{"formula": "gas-phase dissociative ionization e⁻ + BMe(NH3) → B(NH3)⁺ + CH3 + 2 e⁻", "xc": "PBE0-D3(BJ)//ωB97X-D3(BJ)", "remark": "not checked against measurements", "thermochemical threshold energy at 0 K [eV]": 9.76}
{"formula": "the gas-phase dissociative electron attachment e⁻ + SbEtCl2 → SbEtCl + Cl⁻", "xc": "ωB97M-V//ωB97X-D3(BJ)", "remark": "not checked against measurements", "thermochemical threshold energy at 0 K [eV]": -0.12}
{"formula": "gas-phase dissociative electron attachment e⁻ + TiCpMe2 → TiCpMe + CH3⁻", "xc": "ωB97M-V//ωB97X-D3(BJ)", "remark": "not checked against measurements", "thermochemical threshold energy at 0 K [eV]": 2.44}
{"formula": "the gas-phase ion-pair formation e⁻ + RuCpMe(CO) → RuMe(CO)⁺ + Cp⁻ + e⁻", "xc": "ωB97M-V//ωB97X-D3(BJ)", "remark": "not checked against measurements", "thermochemical threshold energy at 0 K [eV]": 9.39}
{"formula": "gas-phase dissociative ionization e⁻ + SiH2(OMe)2 → SiH2(OMe) + OCH3⁺ (rearranged) + 2 e⁻", "xc": "r2SCAN-D4//ωB97X-D3(BJ)", "remark": "not checked against measurements", "thermochemical threshold energy at 0 K [eV]": 12.12}
{"formula": "e + SiH2(OH)2 → H + SiH(OH)2+ + 2e (dissociative ionization, gas phase)", "xc": "ωB97M-V//ωB97X-D3(BJ)", "remark": "not checked against measurements", "thermochemical threshold energy at 0 K [eV]": 10.76}
{"formula": "gas-phase dissociative ionization e⁻ + dmp → (CH3)2NCH2CH2CH + H⁺ + 2 e⁻", "case": "parent molecule: 3-dimethylaminopropyl radical", "xc": "B2GP-PLYP-D3(BJ)//ωB97X-D3(BJ)", "remark": "not checked against measurements; a ground state's spin is unsure", "thermochemical threshold energy at 0 K [eV]": 18.14}
{"formula": "gas-phase dissociative electron attachment e⁻ + TeHMe → TeMe + H⁻", "xc": "CCSD(T)//ωB97X-D3(BJ)", "remark": "not checked against measurements", "thermochemical threshold energy at 0 K [eV]": 1.96}
{"formula": "the gas-phase dissociative electron attachment e⁻ + NHF2 → NF2⁻ + H", "xc": "r2SCAN-D4//ωB97X-D3(BJ)", "remark": "not checked against measurements", "thermochemical threshold energy at 0 K [eV]": 2.03}
{"formula": "dissociative electron capture by gaseous AlF2Br to give AlF2 + Br⁻", "xc": "ωB97M-V//ωB97X-D3(BJ)", "remark": "not checked against measurements", "thermochemical threshold energy at 0 K [eV]": 1.04}
{"formula": "electron-induced dipolar dissociation of gaseous CHFBrI into I⁻ and CHFBr⁺", "xc": "B2GP-PLYP-D3(BJ)//ωB97X-D3(BJ)", "remark": "not checked against measurements", "thermochemical threshold energy at 0 K [eV]": 7.42}
{"formula": "gas-phase dissociative ionization e⁻ + GaMe3(SMe2) → GaMe2(SMe2)⁺ + CH3 + 2 e⁻", "xc": "ωB97M-V//ωB97X-D3(BJ)", "remark": "not checked against measurements", "thermochemical threshold energy at 0 K [eV]": 8.19}
{"formula": "the gas-phase dissociative ionization e⁻ + VO(OiPr)2 → VO(OiPr) + OiPr⁺ (rearranged) + 2 e⁻", "xc": "ωB97M-V//ωB97X-D3(BJ)", "remark": "not checked against measurements", "thermochemical threshold energy at 0 K [eV]": 9.79}
{"formula": "the gas-phase ion-pair formation e⁻ + Me2NNH2 → CH3NNH2⁺ + CH3⁻ + e⁻", "case": "parent molecule: 1,1-dimethylhydrazine", "xc": "B2GP-PLYP-D3(BJ)//ωB97X-D3(BJ)", "remark": "not checked against measurements", "thermochemical threshold energy at 0 K [eV]": 9.66}
{"formula": "gas-phase dissociative electron attachment e⁻ + ZnMe(iBu) → ZnMe + iBu⁻", "xc": "B2GP-PLYP-D3(BJ)//ωB97X-D3(BJ)", "remark": "not checked against measurements", "thermochemical threshold energy at 0 K [eV]": 2.95}
{"formula": "the gas-phase dissociative ionization e⁻ + Zr(OMe)4(CO) → Zr(OMe)3(CO) + OCH3⁺ (rearranged) + 2 e⁻", "xc": "B2GP-PLYP-D3(BJ)//ωB97X-D3(BJ)", "remark": "not checked against measurements", "thermochemical threshold energy at 0 K [eV]": 11.64}
{"formula": "gas-phase dissociative ionization e⁻ + SiCl2(thf) → SiCl2 + THF⁺ + 2 e⁻", "case": "thf: tetrahydrofuran", "xc": "B2GP-PLYP-D3(BJ)//ωB97X-D3(BJ)", "remark": "not checked against measurements", "thermochemical threshold energy at 0 K [eV]": 10.17}
{"formula": "gas-phase dissociative ionization e⁻ + Co(C2Me2)(CO)(NO) → Co(C2Me2)(CO) + NO⁺ + 2 e⁻", "case": "C2Me2: 2-butyne", "xc": "B2GP-PLYP-D3(BJ)//ωB97X-D3(BJ)", "remark": "not checked against measurements; spin-contaminated; an electronic state is unsure", "thermochemical threshold energy at 0 K [eV]": 11.69}
{"formula": "gas-phase reaction e + HfClBr2 → HfClBr + Br⁺ + 2e", "xc": "PBE0-D3(BJ)//ωB97X-D3(BJ)", "remark": "not checked against measurements", "thermochemical threshold energy at 0 K [eV]": 16.31}
{"formula": "the gas-phase dissociative ionization e⁻ + BF(OH) → BF⁺ + OH + 2 e⁻", "xc": "ωB97M-V//ωB97X-D3(BJ)", "remark": "not checked against measurements", "thermochemical threshold energy at 0 K [eV]": 14.99}
{"formula": "gas-phase reaction e + CCl2BrI → CCl2I + Br⁺ + 2e", "xc": "r2SCAN-D4//ωB97X-D3(BJ)", "thermochemical threshold energy at 0 K [eV]": 13.86}
{"formula": "the gas-phase ion-pair formation e⁻ + GeMe3(OAc) → GeMe3⁺ + OAc⁻ + e⁻", "xc": "r2SCAN-D4//ωB97X-D3(BJ)", "remark": "not checked against measurements", "thermochemical threshold energy at 0 K [eV]": 7.54}
{"formula": "gas-phase dissociative electron attachment e⁻ + GaMe2(OH) → GaMe2 + OH⁻", "xc": "CCSD(T)//ωB97X-D3(BJ)", "remark": "not checked against measurements", "thermochemical threshold energy at 0 K [eV]": 2.99}
{"formula": "the gas-phase dissociative electron attachment e⁻ + C6H6 → Ph + H⁻", "case": "parent molecule: benzene", "xc": "PBE0-D3(BJ)//ωB97X-D3(BJ)", "remark": "not checked against measurements", "thermochemical threshold energy at 0 K [eV]": 4.07}
{"formula": "gas-phase ion-pair formation e⁻ + MoO(NMe2) → Mo(NMe2)⁺ + O⁻ + e⁻", "xc": "CCSD(T)//ωB97X-D3(BJ)", "remark": "not checked against measurements; some of this molecule's thresholds have a large triples correction", "thermochemical threshold energy at 0 K [eV]": 11.50}
{"formula": "gas-phase dissociative ionization e⁻ + W(iPr)F5 → W(iPr)F4⁺ + F + 2 e⁻", "xc": "PBE0-D3(BJ)//ωB97X-D3(BJ)", "remark": "not checked against measurements", "thermochemical threshold energy at 0 K [eV]": 12.15}
{"formula": "the gas-phase dissociative electron attachment e⁻ + SiF2BrI → SiF2I⁻ + Br", "xc": "CCSD(T)//ωB97X-D3(BJ)", "remark": "not checked against measurements", "thermochemical threshold energy at 0 K [eV]": 1.13}
{"formula": "the gas-phase dissociative ionization e⁻ + PtBr2(CO)2 → PtBr2(CO)⁺ + CO + 2 e⁻", "xc": "PBE0-D3(BJ)//ωB97X-D3(BJ)", "remark": "not checked against measurements", "thermochemical threshold energy at 0 K [eV]": 11.10}
{"formula": "formation of the ion–neutral complex SF4CF3⁺ from CF3SF5 by electron impact in the gas phase (other products: F + 2e⁻)", "case": "parent molecule: trifluoromethylsulfur pentafluoride", "xc": "PBE0-D3(BJ)//ωB97X-D3(BJ)", "remark": "not checked against measurements", "thermochemical threshold energy at 0 K [eV]": 11.02}
{"formula": "formation of CH2SH⁻ and neutral CH2SH by electron attachment to gas-phase HSCH2CH2SH", "case": "parent molecule: 1,2-ethanedithiol", "xc": "CCSD(T)//ωB97X-D3(BJ)", "remark": "not checked against measurements", "thermochemical threshold energy at 0 K [eV]": 2.75}
{"formula": "gas-phase electron-impact dissociative ionization e + SiCl2(NH2)2 → SiCl2(NH2)⁺ + NH2 + 2e", "xc": "CCSD(T)//ωB97X-D3(BJ)", "remark": "not checked against measurements", "thermochemical threshold energy at 0 K [eV]": 11.75}
{"formula": "dissociative electron attachment to gas-phase MoOCl(NH2) yielding MoCl(NH2)⁻ + O", "xc": "PBE0-D3(BJ)//ωB97X-D3(BJ)", "remark": "not checked against measurements; a ground state's spin is unsure", "thermochemical threshold energy at 0 K [eV]": 5.16}